First-principles data

Calculations on rhombohedral As$_{2}$S$_{2}$Se (space group R$\bar{3}$m) with r²SCAN+D3(BJ) yield a hole mass (harmonic mean over directions) of 0.446 m_e. Calculations on triclinic Hg$_{2}$Mg$_{4}$S$_{3}$Te$_{3}$ (space group P1) with DFT (LDA) yield a hole mass (harmonic mean over directions) of 0.348 m_e. With TM, we obtain for Y4Te3SeS3 (space group C2) (remark: doubtful) a hole mass (harmonic mean over directions) of 0.639 m_e. With BEEF-vdW, we obtain for Cs2Rb2BeP2 (space group R-3m) a hole mass (harmonic mean over directions) of 1.655 m_e, a shear modulus (Hill average) of 5.69 GPa, a Young's modulus (Hill average) of 15.01 GPa, an elastic constant C11 of 23.38 GPa, an elastic constant C12 of 10.13 GPa and an elastic constant C13 of 7.17 GPa. With DFT-PBEsol, we obtain for rhombohedral NbRb$_{3}$Se$_{3}$Te (space group R3m) a hole mass (harmonic mean over directions) of 1.587 m_e, a shear modulus (Hill average) of 6.27 GPa, a Young's modulus (Hill average) of 16.47 GPa, an elastic constant C11 of 18.06 GPa, an elastic constant C12 of 9.99 GPa and an elastic constant C13 of 13.60 GPa. With DFT-r2SCAN, we obtain for tetragonal BaBr$_{2}$Cl$_{2}$Cs$_{2}$ (space group I4/mmm) (remark: doubtful) a hole mass (harmonic mean over directions) of 3.612 m_e. With DFT-HSE06, we obtain for Li2BiAsO6 (space group C2) (remark: doubtful) a hole mass (harmonic mean over directions) of 2.955 m_e. Calculations on triclinic B$_{3}$KS$_{5}$ (space group P1) with DFT-r2SCAN (remark: doubtful) yield a hole mass (harmonic mean over directions) of 4.685 m_e. With DFT-r2SCAN, we obtain for rhombohedral F$_{6}$InTa (space group R$\bar{3}$m) a hole mass (harmonic mean over directions) of 1.360 m_e. With DFT (LDA), we obtain for tetragonal ordered Cs$_{1.5}$Rb$_{0.5}$S (space group P$\bar{4}$m2) a hole mass (harmonic mean over directions) of 2.033 m_e, a shear modulus (Hill average) of 5.64 GPa, a Young's modulus (Hill average) of 15.52 GPa, an elastic constant C11 of 28.48 GPa and an elastic constant C12 of 19.70 GPa. With DFT-r2SCAN, we obtain for CuScTe2 (space group I-42d) (remark: doubtful) a hole mass (harmonic mean over directions) of 1.951 m_e. Calculations on tetragonal ordered Na$_{0.5}$Li$_{1.5}$O (space group P$\bar{4}$m2) with DFT-r2SCAN (remark: doubtful) yield a hole mass (harmonic mean over directions) of 1.777 m_e. Calculations on tetragonal AlB$_{4}$N$_{5}$ (space group I$\bar{4}$m2) with LAK yield a hole mass (harmonic mean over directions) of 0.942 m_e. With DFT-r2SCAN, we obtain for monoclinic Na$_{2}$Se$_{5}$ (space group C2/m) a hole mass (harmonic mean over directions) of 0.417 m_e. Calculations on trigonal InMo$_{2}$O$_{8}$Tl (space group P$\bar{3}$m1) with TASK (remark: doubtful) yield a hole mass (harmonic mean over directions) of 3.006 m_e. Calculations on cubic F$_{6}$K$_{2}$MgZn (space group Fm$\bar{3}$m) with vdW-DF3-opt1 (remark: doubtful) yield a hole mass (harmonic mean over directions) of 4.692 m_e. Calculations on trigonal AgRhS$_{2}$ (space group P$\bar{3}$m1) with DFT-r2SCAN yield a hole mass (harmonic mean over directions) of 0.384 m_e. Calculations on orthorhombic I$_{4}$Li$_{2}$Mg (space group Cmmm) with DFT-PBEsol yield a hole mass (harmonic mean over directions) of 0.815 m_e, a shear modulus (Hill average) of 11.99 GPa, a Young's modulus (Hill average) of 29.50 GPa, a Poisson's ratio (Hill average) of 0.230 and a longitudinal speed of sound in a polycrystal of 2.786 km/s. Calculations on hexagonal Mg$_{6}$S$_{5}$Se (space group P$\bar{6}$2m) with DFT-r2SCAN yield a hole mass (harmonic mean over directions) of 0.593 m_e, a highest zone-centre vibration of the computed cell of 409.8 cm⁻¹ and an energy of mixing from MgSe and MgS in the P63/mmc structure of 7.016 meV/atom. With vdW-DF2, we obtain for tetragonal CsHSe (space group I4mm) (remark: doubtful) a hole mass (harmonic mean over directions) of 1.057 m_e. With DFT-r2SCAN, we obtain for monoclinic Br$_{4}$CaInTl (space group Cm) a hole mass (harmonic mean over directions) of 1.772 m_e, a highest zone-centre vibration of the computed cell of 203.1 cm⁻¹ and an energy of mixing from CaTl2Br4 and CaIn2Br4 in the C2/m structure of 2.486 meV/atom. With DFT-r2SCAN, we obtain for cubic BiIrZr (space group F$\bar{4}$3m) a hole mass (harmonic mean over directions) of 0.178 m_e. Calculations on orthorhombic FH$_{2}$K$_{3}$ (space group Immm) with SG4 yield a hole mass (harmonic mean over directions) of 1.681 m_e, a shear modulus (Hill average) of 12.52 GPa, a Young's modulus (Hill average) of 30.53 GPa, a Poisson's ratio (Hill average) of 0.220 and a longitudinal speed of sound in a polycrystal of 4.379 km/s. Calculations on trigonal Cd$_{2}$Mg$_{2}$SSe$_{3}$ (space group P3m1) with DFT-PBEsol yield a hole mass (harmonic mean over directions) of 0.386 m_e, a shear modulus (Hill average) of 15.23 GPa, a Young's modulus (Hill average) of 41.61 GPa, an elastic constant C11 of 73.63 GPa and an elastic constant C12 of 44.19 GPa. Calculations on trigonal Cd$_{6}$SSe$_{3}$Te$_{2}$ (space group P31m) with DFT-r2SCAN yield a hole mass (harmonic mean over directions) of 0.288 m_e, a highest zone-centre vibration of the computed cell of 265.3 cm⁻¹ and an energy of mixing from Cd2SeTe and Cd2SeS in the P3m1 structure of -3.800 meV/atom. With DFT-PBEsol, we obtain for orthorhombic ordered Ba0.5Ca0.5PtO3 (space group Amm2) a hole mass (harmonic mean over directions) of 1.899 m_e, a shear modulus (Hill average) of 61.15 GPa, a Young's modulus (Hill average) of 161.8 GPa, a highest zone-centre vibration of the computed cell of 660.7 cm⁻¹, an energy of mixing from CaPtO3 and BaPtO3 in the Cmcm structure of 30.07 meV/atom and a Poisson's ratio (Hill average) of 0.323. With DFT (LDA), we obtain for trigonal Cd$_{2}$SSe$_{3}$Zn$_{2}$ (space group P3m1) a hole mass (harmonic mean over directions) of 0.232 m_e. Calculations on Cd7HgS8 (space group P3m1) with DFT-PBEsol yield a hole mass (harmonic mean over directions) of 0.321 m_e, a shear modulus (Hill average) of 17.13 GPa, a Young's modulus (Hill average) of 47.00 GPa, an elastic constant C11 of 85.47 GPa and an elastic constant C12 of 52.49 GPa. With AM05, we obtain for Sr2SiGeN4 (space group I-4) a hole mass (harmonic mean over directions) of 1.277 m_e. Calculations on Mg2In2BrCl5 (space group I4/mmm) with GAM yield a hole mass (harmonic mean over directions) of 0.867 m_e, a shear modulus (Hill average) of 15.48 GPa, a Young's modulus (Hill average) of 39.85 GPa, a highest zone-centre vibration of the computed cell of 257.9 cm⁻¹, a Poisson's ratio (Hill average) of 0.287 and a longitudinal speed of sound in a polycrystal of 3.965 km/s. With DFT-PBEsol, we obtain for monoclinic As1 Br3 Zn3 (space group Pm) a hole mass (harmonic mean over directions) of 0.274 m_e, a shear modulus (Hill average) of 12.26 GPa, a Young's modulus (Hill average) of 31.49 GPa, a highest zone-centre vibration of the computed cell of 296.7 cm⁻¹, a Poisson's ratio (Hill average) of 0.284 and a longitudinal speed of sound in a polycrystal of 3.006 km/s. With DFT (LDA), we obtain for tetragonal ordered ZnS$_{0.8}$Te$_{0.2}$ (space group I$\bar{4}$) a hole mass (harmonic mean over directions) of 0.334 m_e, a shear modulus (Hill average) of 34.65 GPa, a Young's modulus (Hill average) of 90.62 GPa, an elastic constant C11 of 117.2 GPa, an elastic constant C12 of 54.71 GPa and an elastic constant C13 of 64.03 GPa.